Calculated properties

the Pt(111)/1L-BiOBr junction was studied in r2SCAN+rVV10, where its unrelaxed work of separation equals 0.490 J/m², its spacing equals 2.94 Å, its work function of the contact equals 5.827 eV and its change of vacuum level on adding the sheet equals -0.850 eV.